First-principles data

Compound; Space group; Case; Theory; Remark; Hole effective mass (harmonic mean over directions) [m0]
cesium iodide (CsI); Pm-3m, #221; same cell size and shape as TlI; DFT-PBE; doubtful; 0.686
TeMoO6; P4/mbm, #127; -; DFT-r2SCAN; doubtful; 1.668